DFT results

r2SCAN on HSE06 geometries run on hexagonal BN, Mg_B defect, at the measured lattice, charge +1, spin 1, about C3v symmetry, nucleus: Mg with 4 N at 1.99 to 2.11 Å, part of the defect, 1.99 Å from the atom with the most spin finished: magnesium-25 quadrupole coupling constant eQV_zz/h = -11.5 MHz, atomic spin population (Voronoi partitioning) = -0.002 electrons
r2SCAN on HSE06 geometries run on periclase (MgO), N_O-v_Mg pair, charge 0, spin 1/2, about Cs symmetry, nucleus: Mg with 5 O at 1.96 to 2.14 Å and 1 N at 2.10 Å, 2.1 Å from the atom with the most spin (remark: this charge is never the stable one) finished: magnesium-25 quadrupole coupling constant eQV_zz/h = -5.75 MHz, atomic spin population (Voronoi partitioning) = 0.032 electrons
DD-PBE0 on HSE06 geometries run on α-Al2O3, Ge_Al-Mg_Al pair, charge +1, spin 1/2, about C1 symmetry, nucleus: Mg with 6 O at 1.93 to 2.11 Å, part of the defect, 2.01 Å from the atom with the most spin (remark: HSE06, which gave the structure, may spread the hole too far; the sign means little, as η is near 1) finished: magnesium-25 quadrupole coupling constant eQV_zz/h = -6.95 MHz
DD-PBE0 on HSE06 geometries run on ordered Hf0.5Zr0.5O2 in Pc, #7, Mg_Hf-v_O pair, polar orthorhombic phase, Hf and Zr in alternate (001) planes, charge +1, spin 1/2, on the O site with 2 Hf and 1 Zr at a mean 2.11 Å, about C1 symmetry, nucleus: Mg with 6 O at 2.06 to 2.31 Å, part of the defect, 2.21 Å from the atom with the most spin (remark: this charge is never the stable one) finished: magnesium-25 quadrupole coupling constant eQV_zz/h = -9.32 MHz, atomic spin population (Voronoi partitioning) = -0.003 electrons